Computed values

Q: What does HSE06 give for a Si atom (bonded to 3 Si at 2.33 to 2.36 Å; 0.0 Å from the defect's centre; 1.1 Å into the Si from the interface) at a Si dangling bond (backed by three Si, a centre of the Pb family) (charge -1; 1.1 Å into the Si from the interface) in a stack of SiO2 on Si(001) (model 4) (remark: one small model of the interface)?
A: The intrinsic-atomic-orbital (IAO) charge of Si (ground state) is -0.40 e.